[LC-ωPBE] three-coordinated Si defect (2 × Si, 1 × O neighbors) near the interface of Si(001) with Al2O3, 0.6 Å into the Si from interface 1, the upper (001) face of Si against Al2O3, total charge 0, reaction: Si• + H2S → Si-SH + H (remark: one path at one site in one model; the bonds that change differ from those named; the released atom ends up bonded, not free; only one step of a longer route, starting from an intermediate; not checked against measurements): transition-state energy relative to the isolated neutral dangling bond and gas-phase H2S = 1.49 eV, energy of the reaction-path end point relative to the neutral dangling bond and H2S at infinite separation = 1.04 eV